First-principles data

[r2SCAN + one-dimensional multiphonon theory with HSE06 coupling] monoclinic hafnium oxide (P2_1/c), Ag on the Hf site, spin-polarized, total moment 0 μB at charge state -1 and 1 μB at charge state -2 (remark: the host also self-traps holes; other routes probably dominate; such values missed their lab check badly, and real capture can be far faster): direct multiphonon-emission cross section for valence-band hole capture at 300 K, q = -2 = 4.8e-15 cm²